First-principles data

With MEAM (force field), we obtain for a (0001) slab of CoAl₃ in P6₃/mmc, no. 194 (15.0 Å thick film) a surface energy γ of 1.35 J/m2.

With DFT (r2SCAN), we obtain for a (100) slab of HfCoSi₃ in Cmmm, no. 65 (3.8 Å thick film) a surface energy γ of 1.87 J/m2.